DFT results

According to r²SCAN, LaV2O6(IO3) (space group Pbcm) has a b-axis hole effective mass of 2.9 m_e, a m$_h$* along a of 8.3 m_e and a hole effective mass along the c axis of 11 m_e.